Calculated properties

Within r2SCAN, MnNb3 in Immm, No. 71 is found to have a magnetic moment of 0.00 μB/atom. GdVO4 in I41/amd was studied in r2SCAN, where its distance to the next valence band of its spin equals 0.01 eV. MgFe4P4O16 in Pm, No. 6 was studied in r2SCAN+U, where its energy above hull equals 59 meV/atom and its density equals 3.62 g/cm³. Within r2SCAN, CuPd4Sr2Si3 in P-4m2, No. 115 is found to have a plasma frequency of 4.76 eV, a rms Fermi velocity of 5.79 ×10⁵ m/s, a resistivity times mean free path of 13.0 ×10⁻¹⁶ Ω m², a lowest plasma frequency of 3.46 eV, a highest plasma frequency of 5.29 eV and a resistivity times mean free path along best axis of 10.4 ×10⁻¹⁶ Ω m².